Calculated properties

r2SCAN+rVV10 run on ScVTe2O8 (space group P21/c) finished: m*_DOS,h = 7.7 m_0, NV (300 K) = 5.4e+20 cm^-3, splitting of the top two valence bands = 0.00 eV
r2SCAN+rVV10 run on C₄H₆O₆Zn (space group P2₁/c) finished: m*_DOS,h = 13 m_0, NV (300 K) = 1.2e+21 cm^-3, splitting of the top two valence bands = 0.00 eV
r2SCAN+rVV10 run on (O₂)Bi₂F₆ (space group Cmce) finished: m*_DOS,h = 2.7 m_0, NV (300 K) = 1.1e+20 cm^-3, energy separation to the next valence band of the same spin = 0.17 eV
r2SCAN+rVV10 run on CH₄LiN₃ (space group P2₁/c) finished: m*_DOS,h = 11 m_0, NV (300 K) = 8.6e+20 cm^-3, splitting of the top two valence bands = 0.00 eV